Zr3AlN (010)/Sr2Ta2O7 (010) junction; r²SCAN+rVV10 (remark: this method failed a lab check: work of separation); work per unit area to separate the interface into two free surfaces: 1.77 J/m²
TaN-terminated tungsten carbide-type TaN (10−11)/K (110) interface; r²SCAN+rVV10; reversible work per unit area to separate the interface into two free surfaces: 0.94 J/m²; effective work of adhesion min(W_sep, 2γ_metal): 0.26 J/m²; wetting angle θ: 0 °; interface spacing: 2.58 Å
W-terminated WC (0001)/Pt3Sn (111) interface; r²SCAN+rVV10 (remark: this method failed its lab check); reversible work per unit area to separate the interface into two free surfaces: 4.80 J/m²; effective work of adhesion min(W_sep, 2γ_metal): 3.42 J/m²; wetting angle θ: 0 °
P63/mcm Ti5Si3(10-10) on Fm-3m ThSe(100); r²SCAN+rVV10; work per unit area to separate the interface into two free surfaces: 2.48 J/m²; shortest interfacial contact distance: 2.48 Å; contact potential difference: 0.94 eV
CdO (100)/Li2O (111) junction; r²SCAN+rVV10; work per unit area to separate the interface into two free surfaces: 0.70 J/m²; shortest interfacial contact distance: 2.02 Å; interface dipole: 1.04 eV
Bi4Te3 (10-11)/LaOCl (001) junction; r²SCAN+rVV10; work per unit area to separate the interface into two free surfaces: 0.21 J/m²; shortest interfacial contact distance: 3.22 Å; interface dipole: -0.18 eV
MgB2 (10−11)/Co (0001) interface; r²SCAN+rVV10 (remark: this method failed its lab check); reversible work per unit area to separate the interface into two free surfaces: 3.61 J/m²; effective work of adhesion min(W_sep, 2γ_metal): 3.61 J/m²; wetting angle θ: 65 °
MgGa2O4 (001)/Au (001) interface; r²SCAN+rVV10 (remark: this method failed a lab check: a work of adhesion's change between two substrates); reversible work per unit area to separate the interface into two free surfaces: 0.82 J/m²; effective work of adhesion min(W_sep, 2γ_metal): 0.82 J/m²; wetting angle θ: 114 °
KGa3 (110)/MgB4 (100) junction; r²SCAN+rVV10; work per unit area to separate the interface into two free surfaces: 1.17 J/m²; shortest interfacial contact distance: 2.22 Å
Pnma BaH2(100) on Pbca ZnSb(100); r²SCAN+rVV10; work per unit area to separate the interface into two free surfaces: 1.04 J/m²; shortest interfacial contact distance: 1.71 Å; interface dipole: -1.01 eV
MgAl2O4 (001)/In (101) interface; r²SCAN+rVV10 (remark: this method failed a lab check: a work of adhesion's change between two substrates); reversible work per unit area to separate the interface into two free surfaces: 0.46 J/m²; effective work of adhesion min(W_sep, 2γ_metal): 0.46 J/m²; wetting angle θ: 97 °
TiO2 (112) [I4_1/amd]/La2Si2O7 (011) junction; r²SCAN+rVV10; work per unit area to separate the interface into two free surfaces: 0.49 J/m²; shortest interfacial contact distance: 2.54 Å; interface dipole: 1.46 eV
F-43m BeS(110) on P42/mnm GeO2(100); r²SCAN+rVV10; work per unit area to separate the interface into two free surfaces: 0.19 J/m²; shortest interfacial contact distance: 3.12 Å; interface dipole: -0.05 eV
Si2N2O (110)/Zr3GeO8 (001) junction; r²SCAN+rVV10; work per unit area to separate the interface into two free surfaces: 2.67 J/m²; shortest interfacial contact distance: 1.66 Å; interface dipole: 0.54 eV
TaN (10-10) [P-6m2]/In2O3 (110) junction; r²SCAN+rVV10 (remark: this method failed a lab check: work of separation); work per unit area to separate the interface into two free surfaces: 1.40 J/m²
AlInN2 (100) [wurtzite (11-20)]/AlAs (110) junction; r²SCAN+rVV10; work per unit area to separate the interface into two free surfaces: 1.57 J/m²; shortest interfacial contact distance: 1.86 Å; interface dipole: -0.72 eV
HfN (100)/MgBr2 (0001) junction; r²SCAN+rVV10 (remark: this method failed a lab check: work of separation); work per unit area to separate the interface into two free surfaces: 0.40 J/m²
MoSi2 (001)/hexagonal CuI (11-20) junction; r²SCAN+rVV10 (remark: this method failed a lab check: work of separation); work per unit area to separate the interface into two free surfaces: 0.94 J/m²
BaAg2 (011)/FePt (101) junction; r²SCAN+rVV10; work per unit area to separate the interface into two free surfaces: 1.93 J/m²; shortest interfacial contact distance: 2.61 Å; contact potential difference: -2.45 eV
cubic ZnS (110)/CuAlSe2 (110) junction; r²SCAN+rVV10; reversible work per unit area to separate the interface into two free surfaces: 1.24 J/m²; shortest interfacial contact distance: 2.25 Å; interface dipole: -0.27 eV
Sr3SiO5 (101)/Y2SiO5 (10-1) junction; r²SCAN+rVV10; work per unit area to separate the interface into two free surfaces: 1.56 J/m²; shortest interfacial contact distance: 2.15 Å; interface dipole: -1.56 eV
AgGaS2 (101)/LaOF (001) junction; r²SCAN+rVV10; work per unit area to separate the interface into two free surfaces: 0.92 J/m²; shortest interfacial contact distance: 1.90 Å; interface dipole: 0.17 eV
CaMoO4 (112)/CuPd (110) interface; r²SCAN+rVV10 (remark: this method failed a lab check: a work of adhesion's change between two substrates); reversible work per unit area to separate the interface into two free surfaces: 0.79 J/m²; effective work of adhesion min(W_sep, 2γ_metal): 0.79 J/m²; wetting angle θ: 127 °
Mo(110) on N-ended Ta2N(11−21) (ε-Fe2N structure); r²SCAN+rVV10; reversible work per unit area to separate the interface into two free surfaces: 3.78 J/m²; effective work of adhesion min(W_sep, 2γ_metal): 3.78 J/m²; wetting angle θ: 83 °; interface spacing: 1.47 Å